ordered In0.5Ga0.5N (Cm, #8), Fe_Ga (site 1 of 3), substitution level 1/9
functional: SevenNet-0 (machine-learned potential)
substitution energy: 1.88 eV

SnGe2SeTe2 (P3m1, #156), S_Se, substitution level 1/4
functional: rev-vdW-DF2
substitution energy: -0.07 eV

Ga4Al3BN4As4 (P3m1, #156), Sb_As (next to 3 Al and 1 Ga), substitution level 1/8
functional: MACE-MPA-0 (machine-learned potential)
substitution energy: 1.62 eV

ScVSi2S2 (P4mm, #99), Cr_V, substitution level 1/4
functional: PBE
substitution energy: 1.06 eV

Y2PtNiBi2 (R3m), Ag substituting for Ni, 1 in 4
functional: PET-OMat-S (machine-learned potential)
substitution energy: 0.69 eV

ordered AlAs0.5Sb0.5 (P1, #1), Si_As (site 3 of 3), substitution level 1/6
functional: PBE
substitution energy: 1.61 eV

Ru5Ir (R32, #155), Pt_Ir, substitution level 1/4
functional: LDA
remark: doubtful: it includes the strain energy of another functional's geometry
substitution energy: 0.28 eV

Ba2Ge (Pnma, #62), Sn_Ge, substitution level 1/8
functional: PBEsol
substitution energy: -0.31 eV